Simulation summary

Crystal; Space group; Case; Functional; Result
corundum (Al2O3); -; substitutional Y impurity at the Al site neighboring a substitutional Ca impurity at the Al site, charge 0, spin 1/2, about C1 symmetry, nucleus: Al with 6 O at 1.84 to 1.98 Å, 1.98 Å from the atom with the most spin; PBEsol on HSE06 geometries; "²⁷Al quadrupolar coupling constant 5.26 MHz; local spin population from Voronoi analysis 0.001 electrons"
wurtzite AlN; P63mc; O on N's site next to Ti on Al's site, charge +1, spin 1/2, about Cs symmetry, nucleus: Al with 4 N at 1.87 to 1.90 Å, 3.16 Å from the atom with the most spin, mean of 2 alike; hybrid DFT (HSE06); "²⁷Al quadrupolar coupling constant -2.18 MHz; quadrupolar asymmetry parameter ηQ 0.18; local spin population from Voronoi analysis 0.004 electrons; s-orbital spin population in the atom's PAW sphere 0.001 electrons; atomic p spin population ρp (PAW sphere) 0.002 electrons"